an O vacancy near the interface of SiO2 on Si0.75Ge0.25(001) strained to Si, 5.6 Å into the amorphous SiO2 from interface 1, at a site bonded to 2 Si
functional: HISS
remark: one site in one model; shallow levels aren't counted
stable charge from the valence band maximum to the conduction band minimum of Si0.75Ge0.25: 0.00 e